First-principles data

With r2SCAN + Kubo-Greenwood on PBEsol geometries, we obtain for a random distribution of interstitial carbon in orthorhombic TiSi2 (space group #70) (2.9 per 100 lattice sites, atoms at rest, averaged over directions) (remark: not checked against measurements) a residual resistivity of 52.1 μΩ cm and a residual resistivity per defect concentration of 18 μΩ cm per % of sites. With r2SCAN+rVV10+SOC, we obtain for Cd_Sn defect in a free-standing 1T-SnS2 monolayer (remark: such values missed their lab check) a transition level above valence band (+1/0) of 0.45 eV, a transition level below conduction band (+1/0) of 1.51 eV, a transition level relative to the vacuum level (+1/0) of -6.66 eV, a transition level above valence band (0/-2) of 1.38 eV, a transition level below conduction band (0/-2) of 0.58 eV and a transition level relative to the vacuum level (0/-2) of -5.73 eV. With r2SCAN with semicore states, we obtain for an O atom (bonded to 1 In, 1 Ga and 2 Zn at 1.87 to 2.36 Å) in amorphous mixed oxide of indium, gallium and zinc in the atomic proportions 1:3:6 (defect-free, quenched sample 3) (remark: such values missed their lab check; a learned potential made the glass) a quadrupole coupling C_Q of ¹⁷O of -3.21 MHz. Calculations on gaseous SbH2(SiH3) (name: dihydrido(silyl)antimony) with B2GP-PLYP-D3(BJ)//ωB97X-D3(BJ) (remark: not checked against measurements; the ion is at best metastable) yield an adiabatic electron affinity of -0.20 eV and an anion vertical detachment energy of 0.80 eV. Calculations on a Hf atom (in C3H9HfO3; bonded to 3 O, and to 2 O of the surface) of the adsorbed product of the step O-H* + Hf(OMe)4 → O-Hf(OMe)3* + MeOH on monoclinic HfO2(-111) hydroxylated to 2.3 bridged and 2.3 terminal OH groups/nm² (coverage 0.76 per nm²) with r2SCAN on r2SCAN+rVV10 geometries (remark: the product may have lower forms) yield a Bader charge of Hf (ground state) of 2.56 e, a Bader charge of Hf (with the core hole, counting its charge) of 2.69 e and an adsorbate's gain of Bader electrons with the core hole (which overstates the charge transfer) of 0.42. With transition-state theory on ωB97M-V//r2SCAN+rVV10, we obtain for the ligand transfer O* + COCl2 → O-COCl* + Cl*, which hands Cl to a top Al atom (originally bonded to 3 O) on bare α-Al2O3(0001) (1.37 nm² cell) (remark: not checked against measurements; the barrier may be largely the molecule's release from another site) a log10 of the rate of crossing the barrier in s⁻¹ (from the gas at 1 Torr, per free site, 150 °C) of 1.2, a log10 of the rate of crossing the barrier in s⁻¹ (from the gas at 1 Torr, per free site, 250 °C) of 1.2, a log10 of the rate of crossing the barrier in s⁻¹ (from the gas at 1 Torr, per free site, 350 °C) of 1.2, a log10 of the rate constant of crossing the barrier in s⁻¹ (from the adsorbed state, 150 °C) of 2.0, a log10 of the rate constant of crossing the barrier in s⁻¹ (from the adsorbed state, 250 °C) of 4.0 and a log10 of the rate constant of crossing the barrier in s⁻¹ (from the adsorbed state, 350 °C) of 5.4. With r2SCAN+rVV10, we obtain for CO2 on the (101) surface of α-cristobalite SiO2 carrying 4.9 Si–CH3 groups per nm² (coverage 0.61 per nm², reacted: C2H3O2 (with CH3 from the surface, on Si)) (remark: not checked against measurements; other products may be lower) a reactive adsorption energy from the gas (negative if exothermic) of -0.89 eV. With HSE06, we obtain for Cr on Si's site in 4H-SiC (space group P63mc) (4H polytype, charge -1, spin 3/2, on the quasi-cubic site of Si, about Cs symmetry, nucleus: Cr with 4 C at 2.00 to 2.03 Å, part of the defect and with the most spin) (remark: not checked against measurements) a quadrupole coupling eQVzz/h of ⁵³Cr of 31.5 MHz and a field-gradient asymmetry η of 0.57. Calculations on a Ga atom (bonded to 4 O; 3.22 Å from the defect) at an O vacancy (charge 0; the missing O was bonded to 2 Ga and 1 Zn; nearest metals Zn at 1.4 Å, Ga at 1.6 Å, Ga at 2.6 Å, Ga at 3.2 Å and Zn at 3.5 Å) in a-InGaZnO4 (cooling rate 3 K/ps) with r²SCAN (remark: not checked against measurements; a learned potential made the glass; with the core hole its sign may differ) yield an initial-state Ga 1s binding-energy shift (relative to its element's mean in the defect-free film) of -0.01 eV and an initial-state Ga 1s binding-energy shift (relative to the same atom without the defect) of -0.01 eV. With one-shot HSE06 on r2SCAN+rVV10 orbitals and geometries, we obtain for an unsupported (001) slab of rutile TiO2 (space group P42/mnm) containing 10 cation layers (2×2 cell, with 4 H2O taken up on each face per 84 Å² cell) (remark: this method missed its lab check; sensitive to the arrangement of H; the k-mesh can miss a band edge) an ionisation energy (from the bulk band edge, mean of both faces) of 7.27 eV. Calculations on CNH* on the Si-terminated RhSi(011) surface (MnP structure type, axes b < a < c) with optB88-vdW//rev-vdW-DF2 (remark: the same calculation in rev-vdW-DF2 missed its lab check) yield a formation energy (against CH4(g), NH3(g) and H2(g)) of 2.16 eV. With RPBE//rev-vdW-DF2, we obtain for SiH2Cl2(a) → SiH2Cl(a) + Cl(a) on the Si-terminated (112) face of the tetragonal polymorph of WSi2 an energy of the transition state relative to the gas-phase reactant of 0.78 eV. Calculations on Re(i) in orthorhombic Al6Re (space group #63) with RPBE + defect scattering theory (remark: not checked against measurements; only the initial slope, as a whole at.% may add far less; a host atom left its site as it relaxed; may depend on the cell's size; another form has nearly the same energy) yield a residual resistivity in the dilute limit (averaged over directions) of 129 μΩ cm per at.%. Calculations on an In atom (in CH3In; bonded to C, and to 2 Ru and 2 Al of the surface) of reacted InMe3 (split into CH3In (on Al and Ru) and 2 × CH3 (on Al and Ru)) on clean (110) surface of RuAl (coverage 1.00 per nm²) with r2SCAN ΔSCF on r2SCAN+rVV10 geometries (remark: its lab check passed, but had no case like this; its calibration, in a metal, may not carry over; other products may be lower) yield a core-level In 3d5/2 binding energy (from the Fermi level, calibrated to one measured line) of 443.75 eV. With optB88-vdW//rev-vdW-DF2, we obtain for the reaction Mo(N(CH3)2)* → Mo(CH3NCH2)* + H* on Mo(111) (remark: this method puts whole depositions too far uphill) a reaction energy (each species adsorbed separately) of 0.04 eV. Calculations on a tungsten adatom on gold (111) with PBEsol (remark: the same calculation in r2SCAN+rVV10 missed its lab check on barriers; the adatom is metastable, as it's lower once it enters or rearranges the surface) yield a hopping diffusion barrier in the easiest direction of 0.047 eV and a barrier for exchange with a surface atom of 0.264 eV.